Zr₃Hf₄ScN₈ (#166)
functional: r2SCAN meta-GGA
density of states at the Fermi level with spin-orbit coupling: 0.30 per eV per atom
atomization energy per atom with SOC: 7.16 eV per atom

ScAu2Zn2Ga (P-3m1)
functional: r2SCAN meta-GGA
density of states at the Fermi level with spin-orbit coupling: 0.33 per eV per atom

Ga₂GeSb (#122)
functional: r²SCAN+rVV10
density of states at the Fermi level with spin-orbit coupling: 0.45 per eV per atom

Pt₂SrSb₂ (#12)
functional: r2SCAN meta-GGA
density of states at the Fermi level with spin-orbit coupling: 0.41 per eV per atom